Computed values

DFT-r2SCAN run on cubic Mg1 O6 Ra2 Se1 (No. 225) (remark: doubtful) finished: harmonic mean of the directional hole effective masses = 2.343 mₑ